[Meep, on r²SCAN with the gap of HSE06] Mg3UN4 (Cmmm), gap: HSE06, wavelength: 286, period: 78, width: 24, height: 118: wire-grid extinction ratio (ER) at λ = 286 nm = 10.8 dB, wire grid polarizer transmission (286 nm) = 77 %